{"compound": "tetragonal CuW", "space_group": "P4/nmm", "method": "PBE", "theoretical VBM–CBM gap [eV]": 0.00}